Task: estimate the r2SCANh result for zinc cyanamide (I4̄2d).
Answer: net magnetic moment μ 0.0 μB per atom

Task: estimate the DFT-HSE06 result for SnCdLi₂S₄ (Pmn2₁).
Answer: computed min. direct gap 3.09 eV, crystallographic density D_x 3.39 g/cm^3 and energy relative to the most stable decomposition products -11 meV per atom
When it is measured, the optical gap is 3.26 eV (diffuse-reflectance spectroscopy).

Q: What does r2SCAN+U give for TaFeMn₂O₆ (R3)?
A: The E_form is -2.4 eV per atom.

Task: estimate the DFT-r2SCAN result for cesium hexafluorohafnate (Fm3̄m).
Answer: crystallographic density D_x 4.74 g/cm^3, energy relative to the most stable decomposition products 32 meV per atom and cohesive energy 5.13 eV per atom